When gaseous SiH(NH2)3 (name: triaminosilane) is calculated with binary-encounter-Bethe (BEB) theory on G0W0 levels//ωB97X-D3(BJ) (remark: not checked against measurements), the electron kinetic energy at the ionisation cross-section peak (E_peak) is 74 eV.

We ran hybrid DFT (HSE06) on N in an interstitial position in corundum (aluminum(III) oxide) (spin magnetic moments of 0 and 1 μB in charge states +3 and +2, respectively) (remark: the same atoms are lower as another defect; such values missed their lab check) and found that its reorganisation energy λ for q = +3, starting at the q = +2 equilibrium geometry is 2.31 eV, its S_HR in charge state +3, from the geometry of charge state +2 is 30, its effective phonon energy ħΩ in charge state +3, along the +3/+2 configuration coordinate is 73 meV, its reorganisation energy λ for q = +2, starting at the q = +3 equilibrium geometry is 5.70 eV, its S_HR in charge state +2, from the geometry of charge state +3 is 120 and its effective phonon energy ħΩ in charge state +2, along the +3/+2 configuration coordinate is 47 meV.

When W diffusion along the Σ5 (001) twist grain boundary in bcc Mo is calculated with DFT (PBEsol) (remark: the same calculation in r2SCAN missed its lab check), the activation energy for diffusion along [310] (including any defect formation energy) is 2.64 eV, the activation energy for diffusion along [-130] (including any defect formation energy) is 2.64 eV, the change in diffusion activation energy from bulk to boundary (direction of lowest activation energy) is -1.83 eV and the difference between grain-boundary and bulk activation energies plus segregation energy (lowest-barrier direction) is -1.80 eV.

When the gas-phase protolysis Co(tmeda)Cl2 + (CH3)2NNH2 → Co(CH3N(CH3)NH)(tmeda)Cl + HCl (tmeda: tetramethylethylenediamine) is calculated with ωB97X-D3(BJ), the new H–Cl bond length in the second product is 1.28 Å and the MBO(H–Cl) for the new bond in the second product is 0.99.

We ran RPBE on r2SCAN+rVV10 geometries on one Pb atom on free-standing 1L 1H-MoS₂ with a 21.8°-misoriented 5-7 tilt boundary with Mo-Mo bonds (remark: the same calculation in r2SCAN+rVV10 missed its lab check) and found that its binding strength at the deepest site, measured from the isolated atom (positive if bound) is 2.52 eV, its transition-state energy for penetration relative to the free atom is 2.29 eV, its energy relative to an adatom on the pristine sheet at its deepest site is -1.93 eV and its E_TS for penetration vs. adatom on the pristine sheet is 2.89 eV.

When an F atom (bonded to Si, and to Hf of the surface; one of 2 alike) of intact adsorbed SiF4 on fluorinated (001)-oriented m-HfO₂ slab with 7.6 bridge-bonded F atoms per nm² (adsorption density 0.95 nm⁻²) is calculated with r2SCAN ΔSCF on r2SCAN+rVV10 geometries (remark: its lab check passed, but had no case like this; one of several forms of this termination; the surface is metastable, as it has a lower form; at best metastable, as a reacted form is lower), the E_B(F 1s) (adsorbate-free surface E_vac = 0, calibrated to one experimental line) is 691.46 eV.

When an O atom (bonded to 2 In and 2 Zn; 2.67 Å from the defect) at an O vacancy with one H 2.1 Å away (charge -1; as H on metal; the missing O was bonded to 2 Ga and 1 Zn; the metals nearest to the vacant site are Ga at 1.6 Å, Zn at 1.9 Å, Ga at 1.9 Å, Ga at 2.7 Å and Zn at 3.4 Å) in amorphous In-Ga-Zn-O (In:Ga:Zn = 2:1:1) is calculated with DFT (r2SCAN) (remark: not checked against measurements; a learned potential made the glass; it may ionize in a larger cell; metals trap two of the electrons, and in HSE06 such forms are almost never as stable as charge +1; without the cell's charged background, about 0.2 eV higher per unit of positive charge; with the core hole its sign may differ), the O 1s XPS binding energy shift (initial-state approximation) referenced to the mean of all O sites in the defect-free film is -0.10 eV and the initial-state O 1s core-level binding energy shift relative to the same atom in the defect-free structure is 0.17 eV.

When Mn at the Ga position in zinc-blende gallium monophosphide (charge 0, spin 2, about C3v symmetry, nucleus: Ga with 4 P at 2.36 to 2.37 Å, 3.82 Å from the atom with the most spin, mean of 3 alike) is calculated with DD-PBE0 on HSE06 geometries, the ∫(ρ↑ − ρ↓) dV over the atom's Voronoi cell is 0.004 electrons.

We ran ωB97M-V/SMD//B3LYP-D4 with no outer waters on the aqueous conversion of [Cd(C2H7O7P2)(H2O)4]⁺ (octahedral, singlet, ligand bound by 1 alcohol OH and 1 phosphoryl O, protonated at coordinated alcohol O and phosphoryl O ×3) to [Cd(C2H7O7P2)(H2O)5]⁺ (octahedral, singlet, ligand bound by 1 phosphoryl O, protonated at alcohol O and phosphoryl O ×3) (balanced by liquid water; ligand, in any protonation state: 1-hydroxyethane-1,1-diphosphonate) (remark: not checked against measurements) and found that its standard-state Gibbs free energy change (25 °C) is 6.0 kJ/mol.

When an O atom (bonded to 3 In; 2.27 Å from the defect) at interstitial H (charge -1; as H on metal; nearest metals Zn at 1.7 Å, In at 1.9 Å, In at 2.7 Å, In at 3.3 Å and Ga at 3.3 Å) in amorphous In-Ga-Zn-O (In:Ga:Zn = 5:1:3) is calculated with LAK on r2SCAN geometries (remark: such values missed their lab check; a learned potential made the glass; usually not the lowest form at this charge), the C_Q(¹⁷O) is 5.23 MHz.

We ran DD-PBE0 on HSE06 geometries on Ca on Al's site next to Mg on Al's site in wurtzite AlN (space group P63mc) (charge -1, spin 1/2, about Cs symmetry, nucleus: Al with 4 N at 1.87 to 1.90 Å, 4.5 Å from the atom with the most spin, mean of 2 alike) (remark: rough, as it's sensitive to the k-mesh; the isotropic part lacks core polarization) and found that its isotropic hyperfine parameter a for ²⁷Al is 3.55 MHz and its ²⁷Al dipolar hyperfine coupling b (A_∥ = a_iso + 2b) is 1.45 MHz.

When Si in place of Ta in the a-Ta₂O₅ stack between TiN(001) electrodes, with an added 5.2 O/nm² (2.7 Å from the terminating plane of the electrode at interface 1, local bonding 1 N + 6 O, density per area 8.6×10¹³ cm⁻²) is calculated with DFT (PBEsol) (remark: one site in one model; only its sign was checked against measurements), the electron Schottky barrier shift (positive if the effective work function rises) is -0.17 eV.

When an ordered monolayer of the phosphonic acid C4H11O3P (R-PO(OH)2 → RPO3H* + ½ H2, R = butyl) on bare Nb(110) (5.21 molecules per nm², 2 per cell) is calculated with r2SCAN+rVV10 on rev-vdW-DF2 geometries (remark: this kind of calculation missed its lab check; such changes were mostly too negative), the WF shift vs. uncoated substrate is -2.73 eV.

When surface decomposition of AlClI* to AlCl* + I* on the Al termination of NiAl(100) is calculated with harmonic transition-state theory on rev-vdW-DF2 (remark: this method missed its lab check on barriers; the saddle is mainly another motion than the bond's breaking), the log10 of the forward rate constant in s⁻¹ at 200 °C is 12.1, the log10 of the forward rate constant in s⁻¹ at 300 °C is 12.1, the log10 of the forward rate constant in s⁻¹ at 400 °C is 12.2 and the log₁₀(k_−1/s⁻¹), reverse step, per site with θ = 1 for each reacting adsorbate, T = 300 °C is 6.4.

We ran r2SCAN ΔSCF on a Ga atom (neighbours O at 1.91, 1.95, 1.97, 1.97, 1.99 and 2.32 Å; nearest metal Ga at 2.80 Å; 2.36 Å from the defect) at interstitial H (charge +1; as a hydroxyl; nearest metals Ga at 2.3 Å, Ga at 2.4 Å, Ga at 2.7 Å, Ga at 2.9 Å and Ga at 3.1 Å) in non-crystalline Ga-Zn oxide of metal composition Ga:Zn = 5:1 (remark: not checked against measurements; a learned potential made the glass; without the cell's charged background, about 0.2 eV higher per unit of positive charge) and found that its ΔBE(Ga 2p) relative to the Ga mean in the defect-free film is 0.05 eV.

When a free-standing (101)-oriented anatase TiO₂ film (I41/amd, 6 cation layers thick) (2×1 cell, bare, 1 Ba_Ti + 1 V_O per 39 Å² cell, dopants in the second cation layer) is calculated with r2SCAN on r2SCAN+rVV10 geometries (remark: the same calculation in r2SCAN+rVV10 missed its lab check), the E_seg(Ba) from mid-film, negative when favorable is -0.584 eV per Ba.

When the reaction Hf(CH3O)(MeCp)2* → Hf(MeCp)2* + CH3O* on Hf/N-terminated HfN(100) is calculated with optB88-vdW//rev-vdW-DF2 (remark: this method puts whole depositions too far uphill), the reaction energy E_rxn, non-interacting separate adsorbates is 0.33 eV.

We ran r2SCAN+rVV10 on rev-vdW-DF2 geometries on an ordered monolayer of the amine C8H19N (R-NH2 → RNH2*, R = octyl) on clean Ir(111) (areal density 5.24 nm⁻², 1-molecule supercell) (remark: not checked against measurements) and found that its bare-surface work function Φ_0 is 5.64 eV.

We ran rev-vdW-DF2//r2SCAN+rVV10 on the ligand transfer F* + HBr → Br* + HF, which hands Br to a top Ga atom (originally bonded to 5 F) on GaF3(01-12) at its fivefold site (2.01 nm² cell) (remark: r2SCAN+rVV10 missed its lab check on barriers; a higher saddle may lie on the way; a lower path may exist; the saddle covers only a later part of the step) and found that its energy barrier from the start of the reaction path is 0.71 eV, its relative energy of the transition state, with the separated reactants as zero is -0.29 eV and its overall energy barrier, desorption included (largest energy rise from any state to any later state) is 1.19 eV.

We ran r2SCAN-D4/SMD//B3LYP-D4 on aqueous hydrolysis of the Si-O bond of Si(OH)₂-O in the ring Si(OH)₂O(SiH₂O)₂ (a cluster model of strained SiO₂), assisted by H₃PO₄ (associative attack at 1 molar etchant, with 3 more water molecules included explicitly) (remark: this method missed its lab check) and found that its G(reactant complex) − G(separated reactants) at 25 °C is 12.3 kJ/mol and its free energy of intermediate 1 (adduct) at 25 °C with respect to the separated reactants is 44.8 kJ/mol.

We ran hybrid DFT (HSE06) on F at the O position complexed with Ge at the Zr position in baddeleyite (zirconium(IV) oxide) (charge 0, spin 1/2, on the O site with 3 Zr at a mean 2.09 Å, about C1 symmetry, nucleus: F with 2 Zr at 2.10 to 2.22 Å, part of the defect, 2.48 Å from the atom with the most spin) (remark: this charge is never the stable one; in a test radical the isotropic part was over 25% off the all-electron value) and found that its principal fluorine-19 hyperfine coupling closest to zero is 254 MHz, its principal fluorine-19 hyperfine coupling of intermediate magnitude is 255 MHz, its largest-magnitude ¹⁹F HFC tensor principal component is 380 MHz and its core-electron contribution A_1c to the ¹⁹F Fermi contact term is -22.6 MHz.

When the gas-phase oxidative addition Pt(acac)2 + N2H4 → Pt(acac)2(NH2)2 (acac: acetylacetonate) is calculated with PW6B95-D3(BJ)//ωB97X-D3(BJ) (remark: the same calculation in ωB97M-V missed its lab check on activation energies; spin-contaminated), the ΔH‡ (298 K, singlet path, vs. separated reactants) is 230.9 kJ/mol.

When extra O atom at an interstitial site near the SiO₂/Si₃N₄ interface (located 5.8 Å inside the amorphous SiO₂ layer from interface 1, coordinated by 1 O + 1 Si at charge 0 and by 2 Si at charge -2) is calculated with TASK (remark: one site in one model; the defect moves or rebonds away from this site; its depth differs with its charge; the same calculation in HSE06 missed its lab check), the defect effective U parameter centered on charge state -1 is -1.27 eV.

We ran hybrid DFT (HSE06) on Cu in an interstitial position in Al₄AsSb₃ (space group P-43m) (alloy with ordered site occupancies) (remark: a lower state may be missing; spin-orbit coupling matters here, and is left out; less sure for a partly filled d or f shell; this method missed its lab check) and found that its (0/+) thermodynamic transition level above the valence band edge is 1.26 eV and its (0/+) thermodynamic transition level below the conduction band edge is 0.17 eV.